Computed values

| formula | symmetry | theory | incompressibility [GPa] |
|---|---|---|---|
| Zn2Ge2SbP3 | C2 | r²SCAN+rVV10 | 77 |